DFT results

Within the study of doping limits (r2SCAN, against HSE06's band edges), Os4GeSi7 in Cc is found to have a p-type doping limit above the VBM of -0.42 eV and an n-type doping limit (E_CBM − E_F) of -0.06 eV.